DFT results

Compound, Symmetry, Theory, "Near-Fermi-level density of states (DOS, window half-width ≈ 0.4 eV) [states/eV per atom]"
TaMoS3Te, Imm2, r2SCAN+rVV10, 0.304